Calculated properties

- NiPd₂Tl intermetallic (space group P4/mmm): DFT-r2SCAN net magnetization 0.18 Bohr magnetons per atom